{"compound": "BiAg2", "space_group": "Fd-3m", "method": "r²SCAN", "color coordinate L*": 84, "CIE 1976 a* coordinate": -2, "CIE 1976 b* coordinate": 4, "CIELAB chroma": 4}
{"compound": "Ga6Zn6Mg", "space_group": "P6/mmm", "method": "r²SCAN", "color coordinate L*": 95, "CIE 1976 a* coordinate": 0.00, "CIE 1976 b* coordinate": 0.00, "CIELAB chroma": 0.00}
{"compound": "Sc4CoNi2Rh", "space_group": "R-3m", "method": "r²SCAN", "color coordinate L*": 70, "CIE 1976 a* coordinate": 4, "CIE 1976 b* coordinate": 4, "CIELAB chroma": 6}
{"compound": "Zr10WSb5", "space_group": "I422", "method": "r²SCAN", "color coordinate L*": 76, "CIE 1976 a* coordinate": 1, "CIE 1976 b* coordinate": 4, "CIELAB chroma": 4}
{"compound": "IrCoFeNb", "space_group": "Pmmm", "method": "r²SCAN", "color coordinate L*": 84, "CIE 1976 a* coordinate": -1, "CIE 1976 b* coordinate": 0.00, "CIELAB chroma": 1}
{"compound": "Zr6NbAu", "space_group": "I4/mmm", "method": "r²SCAN", "color coordinate L*": 83, "CIE 1976 a* coordinate": 0.00, "CIE 1976 b* coordinate": 5, "CIELAB chroma": 5}
{"compound": "ordered In0.75Al0.25", "space_group": "P4/mmm", "method": "r²SCAN", "color coordinate L*": 97, "CIE 1976 a* coordinate": 0.00, "CIE 1976 b* coordinate": 0.00, "CIELAB chroma": 1}
{"compound": "ScTaMn4", "space_group": "R3m", "method": "r²SCAN", "color coordinate L*": 79, "CIE 1976 a* coordinate": 2, "CIE 1976 b* coordinate": 2, "CIELAB chroma": 2}
{"compound": "TiHfCAs", "space_group": "P-3m1", "method": "r²SCAN", "color coordinate L*": 73, "CIE 1976 a* coordinate": -2, "CIE 1976 b* coordinate": 1, "CIELAB chroma": 2}
{"compound": "Ni4Sc3Y", "space_group": "R-3m", "method": "r²SCAN", "color coordinate L*": 69, "CIE 1976 a* coordinate": 3, "CIE 1976 b* coordinate": 0.00, "CIELAB chroma": 3}
{"compound": "Cu2PtPd", "space_group": "P4/mmm", "method": "r²SCAN", "color coordinate L*": 83, "CIE 1976 a* coordinate": 0.00, "CIE 1976 b* coordinate": 4, "CIELAB chroma": 4}
{"compound": "Al3Zr4", "space_group": "P6/mmm", "method": "r²SCAN", "color coordinate L*": 82, "CIE 1976 a* coordinate": 0.00, "CIE 1976 b* coordinate": 4, "CIELAB chroma": 4}